Computed values

DFT-r2SCAN gives VNiPt2 intermetallic in I4/mmm a K0 of 241 GPa.
r²SCAN+rVV10 gives Li8Cd4InSn2SbTe16 in P-4 a K0 of 26 GPa.
r²SCAN+U predicts that CuAl2BO6 in Pnma has a K0 of 210 GPa.
DFT-r2SCAN predicts that FeAlB (iron aluminum boride) in Cmcm has a K0 of 180 GPa.
DFT-r2SCAN predicts that Pa3C2As in P63/mmc has a K0 of 161 GPa.
DFT-r2SCAN gives MgSnF4 (magnesium tin fluoride) in P-1 a K0 of 38 GPa.
DFT-r2SCAN predicts that HgCd3O4 (mercury cadmium oxide) in Pmn21 has a K0 of 94 GPa.
DFT-r2SCAN predicts that Rh3Ge2 (rhodium germanide) in P-3m1 has a K0 of 193 GPa.
DFT-PBEsol predicts that KZr3O2N2 in P63mc has a K0 of 165 GPa.
r²SCAN+rVV10 gives K2Sc9Te10 (potassium scandium telluride) in P-3m1 a K0 of 49 GPa.
DFT-r2SCAN gives In2GaN3 (indium gallium nitride) in P61 a K0 of 155 GPa.
r²SCAN+rVV10 predicts that Th2CdZnAs2N2 in P2/m has a K0 of 101 GPa.
DFT-r2SCAN gives Li2Y2Zr5N8 in P-3m1 a K0 of 192 GPa.
DFT-r2SCAN predicts that Th4Ru3 in I-43d has a K0 of 97 GPa.
DFT-r2SCAN predicts that LiSiB6 in Cmce has a K0 of 168 GPa.
r²SCAN+rVV10 predicts that K2La2Se3 in R-3m has a K0 of 21 GPa.
DFT-r2SCAN predicts that Ti3C2As in P-3m1 has a K0 of 197 GPa.
DFT-r2SCAN gives SrYScHf2N5 in R3m a K0 of 191 GPa.
DFT-r2SCAN gives Y3Bi5O12 (yttrium bismuth oxide) in I-43m a K0 of 70 GPa.
r²SCAN+rVV10 gives Al6O (aluminum oxide) in P3m1 a K0 of 107 GPa.
DFT-r2SCAN gives KHf4Nb2N9 (potassium hafnium niobium nitride) in P2/m a K0 of 152 GPa.
DFT-r2SCAN gives Ca4Hf3TiO12 (calcium hafnium titanium oxide) in R-3 a K0 of 142 GPa.
r²SCAN+rVV10 gives In3AsSe3 in R3m a K0 of 39 GPa.
DFT-PBEsol gives Pa4Tc7Ge6 (protactinium technetium germanide) in Im-3m a K0 of 196 GPa.
DFT-r2SCAN predicts that Mn2In2Ti4N5 (manganese indium titanium nitride) in P-3m1 has a K0 of 135 GPa.
r²SCAN+rVV10 gives Na2Hg3In intermetallic in P-6m2 a K0 of 36 GPa.
r²SCAN+D4 gives GaSbTe in Pbam a K0 of 19 GPa.
DFT-r2SCAN gives Pt12Cu8Be intermetallic in C2/m a K0 of 225 GPa.
r²SCAN+rVV10 gives Ag3TiTaS6 (silver titanium tantalum sulfide) in P3 a K0 of 66 GPa.
DFT-r2SCAN gives Sc2MoC2Cl in P63/mmc a K0 of 137 GPa.
DFT-r2SCAN predicts that CaAl2S4 (calcium aluminum sulfide) in I422 has a K0 of 44 GPa.
DFT-r2SCAN predicts that Pt4CuAl intermetallic in P21/m has a K0 of 233 GPa.